First-principles data

gas-phase abstraction Ir(EtCp)(CO)2 + H → Ir(cyclo[C(CH2CH2)CHCHCHCH])(CO)2 + H2 by PBE0-D3(BJ)//ωB97X-D3(BJ) (remark: the same calculation in ωB97M-V missed its lab check on transition metals' reaction enthalpies) → reaction enthalpy at 298 K -5.7 kJ/mol
ligand-exchange pathway from NbHF$_{4}$ + BH$_{3}$ to NbH$_{2}$F$_{3}$ + BH$_{2}$F in the gas phase by ωB97M-V//ωB97X-D3(BJ) (remark: not checked against measurements) → reaction enthalpy at 298 K 23.0 kJ/mol, Gibbs energy of reaction at 100 °C and 1 bar 17.7 kJ/mol, Gibbs energy of reaction at 200 °C and 1 bar 16.5 kJ/mol, Gibbs energy of reaction at 300 °C and 1 bar 15.4 kJ/mol, Gibbs energy of reaction at 400 °C and 1 bar 14.3 kJ/mol
gas-phase insertion reaction of SiH$_{2}$ with IrH(PF$_{3}$)$_{4}$ giving Ir(SiH$_{3}$)(PF$_{3}$)$_{4}$ by PW6B95-D3(BJ)//ωB97X-D3(BJ) (remark: the same calculation in ωB97M-V missed its lab check on transition metals' reaction enthalpies) → reaction enthalpy at 298 K -272.1 kJ/mol
the gas-phase abstraction Zr(N(CH3)2)4 + CH3 → Zr(CH3NCH2)(N(CH3)2)3 + CH4 by ωB97M-V//ωB97X-D3(BJ) (remark: this method missed its lab check on transition metals' reaction enthalpies) → reaction enthalpy at 298 K -73.8 kJ/mol, Gibbs energy of reaction at 100 °C and 1 bar -71.4 kJ/mol, Gibbs energy of reaction at 200 °C and 1 bar -71.2 kJ/mol, Gibbs energy of reaction at 300 °C and 1 bar -71.0 kJ/mol, Gibbs energy of reaction at 400 °C and 1 bar -70.9 kJ/mol
ligand-exchange pathway from MoH(O)$_{2}$Br + BH$_{3}$ to MoH$_{2}$(O)$_{2}$ + BH$_{2}$Br in the gas phase by r2SCAN-D4//ωB97X-D3(BJ) (remark: not checked against measurements) → reaction enthalpy at 298 K 68.9 kJ/mol
gas-phase protolysis Al(CH$_{3}$CH(CH$_{3}$)O)(CH$_{3}$)$_{2}$ + HI → Al(CH$_{3}$CH(CH$_{3}$)O)(CH$_{3}$)I + CH$_{4}$ by PW6B95-D3(BJ)//ωB97X-D3(BJ) → reaction enthalpy at 298 K -160.9 kJ/mol
homogeneous gas-phase protolytic reaction between W(CH$_{3}$O)F$_{5}$ and CH$_{3}$OH producing W(CH$_{3}$O)$_{2}$F$_{4}$ and HF by ωB97M-V//ωB97X-D3(BJ) (remark: this method missed its lab check on transition metals' reaction enthalpies) → reaction enthalpy at 298 K -4.7 kJ/mol, Gibbs energy of reaction at 100 °C and 1 bar 8.7 kJ/mol, Gibbs energy of reaction at 200 °C and 1 bar 12.2 kJ/mol, Gibbs energy of reaction at 300 °C and 1 bar 15.5 kJ/mol, Gibbs energy of reaction at 400 °C and 1 bar 18.8 kJ/mol
homogeneous gas-phase reaction of the Hf(N(CH$_{3}$)$_{2}$)4 precursor with Si$_{2}$H$_{6}$ (silylated product Hf(N(CH$_{3}$)$_{2}$)3(SiH$_{3}$), byproduct SiH$_{3}$N(CH$_{3}$)$_{2}$) by ωB97M-V//ωB97X-D3(BJ) (remark: not checked against measurements) → reaction enthalpy at 298 K 32.0 kJ/mol, Gibbs energy of reaction at 100 °C and 1 bar 27.8 kJ/mol, Gibbs energy of reaction at 200 °C and 1 bar 26.2 kJ/mol, Gibbs energy of reaction at 300 °C and 1 bar 24.5 kJ/mol, Gibbs energy of reaction at 400 °C and 1 bar 22.8 kJ/mol
ligand-exchange pathway from Al(CH$_{3}$)$_{2}$Cl + BCl$_{3}$ to Al(CH$_{3}$)Cl$_{2}$ + BCl$_{2}$CH$_{3}$ in the gas phase by PW6B95-D3(BJ)//ωB97X-D3(BJ) (remark: not checked against measurements) → reaction enthalpy at 298 K -95.4 kJ/mol
the gas-phase protolysis SiH2Cl2 + CH3SH → SiHCl2SCH3 + H2 by CCSD(T)//ωB97X-D3(BJ) → reaction enthalpy at 298 K -51.9 kJ/mol
homogeneous gas-phase reaction of the Mo(N(CH$_{3}$)$_{2}$)4 precursor with Si$_{2}$H$_{6}$ (silylated product Mo(N(CH$_{3}$)$_{2}$)3(SiH$_{3}$), byproduct SiH$_{3}$N(CH$_{3}$)$_{2}$) by PBE0-D3(BJ)//ωB97X-D3(BJ) (remark: not checked against measurements; a ground state's spin is unsure) → reaction enthalpy at 298 K 6.2 kJ/mol
the gas-phase abstraction Mo((CH3)3CN)2Cl2 + SiH3 → Mo((CH3)3CN)2Cl + SiH3Cl by PW6B95-D3(BJ)//ωB97X-D3(BJ) (remark: the same calculation in ωB97M-V missed its lab check on transition metals' reaction enthalpies) → reaction enthalpy at 298 K -44.6 kJ/mol
vapor-phase ligand metathesis of IrCl₃ with SiH₂I₂ giving IrCl₂I and SiH₂ClI by PW6B95-D3(BJ)//ωB97X-D3(BJ) (remark: not checked against measurements; strong spin-orbit coupling is left out) → reaction enthalpy at 298 K -69.8 kJ/mol
vapor-phase oxidative addition (OA) step NiCl$_{2}$ + SiH$_{2}$Cl$_{2}$ → NiH(SiHCl$_{2}$)Cl$_{2}$ by ωB97M-V//ωB97X-D3(BJ) (remark: this method missed its lab check on transition metals' reaction enthalpies; spin-contaminated; a species has a lower, rearranged form; a species is a high-lying singlet, not what would really form) → reaction enthalpy at 298 K 183.3 kJ/mol, Gibbs energy of reaction at 100 °C and 1 bar 233.9 kJ/mol, Gibbs energy of reaction at 200 °C and 1 bar 248.0 kJ/mol, Gibbs energy of reaction at 300 °C and 1 bar 262.1 kJ/mol, Gibbs energy of reaction at 400 °C and 1 bar 276.0 kJ/mol
homogeneous gas-phase protolytic reaction between TaF$_{5}$ and CH$_{3}$CH$_{2}$OH producing Ta(CH$_{3}$CH$_{2}$O)F$_{4}$ and HF by PBE0-D3(BJ)//ωB97X-D3(BJ) (remark: the same calculation in ωB97M-V missed its lab check on transition metals' reaction enthalpies) → reaction enthalpy at 298 K 3.0 kJ/mol
gas-phase ligand exchange NbH3Cp2 + AlH3 → NbH4Cp + AlH2Cp by PW6B95-D3(BJ)//ωB97X-D3(BJ) (remark: not checked against measurements) → reaction enthalpy at 298 K 222.5 kJ/mol
gas-phase activation of H$_{2}$O by Rh(Me-amd)(CO)$_{2}$ to give the oxidative addition product RhH(Me-amd)(OH)(CO)$_{2}$, Me-amd: N,N'-dimethylacetamidinate by ωB97M-V//ωB97X-D3(BJ) (remark: this method missed its lab check on transition metals' reaction enthalpies; a species has a lower, rearranged form) → reaction enthalpy at 298 K 89.6 kJ/mol, Gibbs energy of reaction at 100 °C and 1 bar 146.9 kJ/mol, Gibbs energy of reaction at 200 °C and 1 bar 162.1 kJ/mol, Gibbs energy of reaction at 300 °C and 1 bar 177.0 kJ/mol, Gibbs energy of reaction at 400 °C and 1 bar 191.7 kJ/mol
the gas-phase protolysis MoO2I2 + CH3CH(CH3)OH → MoO2(CH3CH(CH3)O)I + HI by r2SCAN-D4//ωB97X-D3(BJ) (remark: the same calculation in ωB97M-V missed its lab check on transition metals' reaction enthalpies) → reaction enthalpy at 298 K -5.5 kJ/mol
the gas-phase protolysis PtF6 + PH3 → Pt(PH2)F5 + HF by ωB97M-V//ωB97X-D3(BJ) (remark: this method missed its lab check on transition metals' reaction enthalpies; a species has a lower, rearranged form; strong spin-orbit coupling is left out; a species is a high-lying triplet, not what would really form) → reaction enthalpy at 298 K -244.3 kJ/mol, Gibbs energy of reaction at 100 °C and 1 bar -254.6 kJ/mol, Gibbs energy of reaction at 200 °C and 1 bar -257.3 kJ/mol, Gibbs energy of reaction at 300 °C and 1 bar -260.2 kJ/mol, Gibbs energy of reaction at 400 °C and 1 bar -263.3 kJ/mol
the gas-phase ligand exchange Nb(CH3)3Cl2 + Zn(C2H5)2 → Nb(C2H5)(CH3)2Cl2 + Zn(C2H5)(CH3) by PW6B95-D3(BJ)//ωB97X-D3(BJ) (remark: not checked against measurements) → reaction enthalpy at 298 K -17.0 kJ/mol
gas-phase abstraction Mo((CH3)3CN)2Cl2 + CH3 → Mo((CH3)3CN)2Cl + CH3Cl by PBE0-D3(BJ)//ωB97X-D3(BJ) (remark: the same calculation in ωB97M-V missed its lab check on transition metals' reaction enthalpies) → reaction enthalpy at 298 K 60.3 kJ/mol
gas-phase protolysis Si(CH3)3(N(CH3)2) + CH3SH → Si(CH3)2(N(CH3)2)(SCH3) + CH4 by ωB97M-V//ωB97X-D3(BJ) → reaction enthalpy at 298 K -71.6 kJ/mol, Gibbs energy of reaction at 100 °C and 1 bar -61.4 kJ/mol, Gibbs energy of reaction at 200 °C and 1 bar -58.1 kJ/mol, Gibbs energy of reaction at 300 °C and 1 bar -54.7 kJ/mol, Gibbs energy of reaction at 400 °C and 1 bar -51.1 kJ/mol
homogeneous gas reaction SiH(CH$_{3}$)$_{3}$ + NH$_{2}$ → SiH(CH$_{2}$)(CH$_{3}$)$_{2}$ + NH$_{3}$ (abstraction route) by PBE0-D3(BJ)//ωB97X-D3(BJ) → reaction enthalpy at 298 K -23.7 kJ/mol
homogeneous gas-phase protolytic reaction between ZrCl$_{3}$F and HF producing ZrCl$_{2}$F$_{2}$ and HCl by PW6B95-D3(BJ)//ωB97X-D3(BJ) (remark: the same calculation in ωB97M-V missed its lab check on transition metals' reaction enthalpies) → reaction enthalpy at 298 K -20.6 kJ/mol
the gas-phase ligand exchange GeH4 + Al(C2H5)3 → GeH3CH2CH3 + AlH(C2H5)2 by PW6B95-D3(BJ)//ωB97X-D3(BJ) (remark: not checked against measurements) → reaction enthalpy at 298 K 9.0 kJ/mol
ligand-exchange pathway from ZrH$_{2}$F$_{2}$ + AlH$_{3}$ to ZrH$_{3}$F + AlH$_{2}$F in the gas phase by PBE0-D3(BJ)//ωB97X-D3(BJ) (remark: not checked against measurements) → reaction enthalpy at 298 K 56.3 kJ/mol
gas-phase reaction PtF6 → PtF5 + F by CCSD(T)//PBE0-D3(BJ) (remark: not checked against measurements; spin-orbit coupling is treated only roughly) → reaction enthalpy at 298 K 183.8 kJ/mol
gas-phase abstraction Ir(MeCp)(chd) + O → Ir(cyclo[CH2CHCHCHCHCH])(MeCp) + OH, chd: 1,3-cyclohexadiene by ωB97M-V//ωB97X-D3(BJ) (remark: this method missed its lab check on transition metals' reaction enthalpies) → reaction enthalpy at 298 K -53.5 kJ/mol, Gibbs energy of reaction at 100 °C and 1 bar -65.6 kJ/mol, Gibbs energy of reaction at 200 °C and 1 bar -69.2 kJ/mol, Gibbs energy of reaction at 300 °C and 1 bar -73.1 kJ/mol, Gibbs energy of reaction at 400 °C and 1 bar -77.0 kJ/mol
the gas-phase protolysis Hf(N(CH3)2)4 + CH3OH → Hf(N(CH3)2)3(CH3O) + HN(CH3)2 by r2SCAN-D4//ωB97X-D3(BJ) (remark: the same calculation in ωB97M-V missed its lab check on transition metals' reaction enthalpies) → reaction enthalpy at 298 K -73.2 kJ/mol
gas-phase reaction Ru(CH$_{2}$CHCH$_{2}$)$_{2}$(COD) + BH$_{3}$ → RuH(CH$_{2}$CHCH$_{2}$)(COD) + BH$_{2}$CH$_{2}$CHCH$_{2}$, cod: 1,5-cyclooctadiene by PBE0-D3(BJ)//ωB97X-D3(BJ) (remark: not checked against measurements) → reaction enthalpy at 298 K 37.8 kJ/mol
homogeneous gas reaction SnCl$_{4}$ + SiCl$_{3}$ → SnCl$_{3}$ + SiCl$_{4}$ (abstraction route) by PBE0-D3(BJ)//ωB97X-D3(BJ) → reaction enthalpy at 298 K -107.0 kJ/mol
the gas-phase protolysis Pt(CH3)2(CO)2 + HCOOH → Pt(HCOO)(CH3)(CO)2 + CH4 by r2SCAN-D4//ωB97X-D3(BJ) (remark: the same calculation in ωB97M-V missed its lab check on transition metals' reaction enthalpies) → reaction enthalpy at 298 K -74.3 kJ/mol